[HISS] Ca3Ag6SnSi5 in Fmm2, orthorhombic: calculated electronic band gap = 0.0 eV
[HSE] SrPt2CuGa in I-4m2, tetragonal: calculated electronic band gap = 0.0 eV
[HSE12s+SOC] Tl4InBr5 in I4/m, (100) surface, 10.3 Å film: calculated electronic band gap = 2.9 eV
[WC] Li2AgAsS4 in I-42m, tetragonal: calculated electronic band gap = 1.3 eV
[GGA-PBEsol] BeZn2Te3 in P3m1: calculated electronic band gap = 1.7 eV
[HSE] Cs2CuAuCl6 in I4/mmm, (100) surface, 10.7 Å film: calculated electronic band gap = 1.7 eV
[r²SCAN] (11-20) GeC surface in P-6m2, hexagonal, 6.4 Å film: calculated electronic band gap = 0.0 eV
[GGA-PBEsol] (100) FePt2Ni surface in I-4m2, tetragonal, 9.3 Å film: calculated electronic band gap = 0.0 eV
[GGA-PBEsol] (110) BaSrIn surface in F-43m, cubic, 14.4 Å film: calculated electronic band gap = 0.0 eV
[HSE] (100) CaLaZn surface in I4mm, tetragonal, 3.6 Å film: calculated electronic band gap = 0.0 eV
[MN15] SnSO in Imma, orthorhombic: calculated electronic band gap = 3.4 eV
[HSEsol] (100) HfNi2B2 surface in I4/mmm, tetragonal, 6.8 Å film: calculated electronic band gap = 0.0 eV
[HSE] PdNi2P in Cmcm, orthorhombic: calculated electronic band gap = 0.0 eV
[HSEsol] Cu3NiTe4 in P-43m, cubic: calculated electronic band gap = 0.0 eV
[HSE] Na3HF2 in P-3m1, trigonal: calculated electronic band gap = 4.7 eV
[HSE] Mg2BiSbN4 in Pmn2_1, orthorhombic: calculated electronic band gap = 1.6 eV